Simulation summary

crystal; space group; case; functional; result; experimental value
Cu2GeSe3; No. 36; -; TASK; reciprocal of the direction-averaged inverse hole effective mass 0.630 m_0; Cu2GeSe3 (Imm2): hole mass = 0.4 m_e
Y4RuNi3; No. 139; (001) plane strained biaxially by -1.5%; HSE06; DOS within ~0.4 eV of E_F 0.470 states/eV per atom; -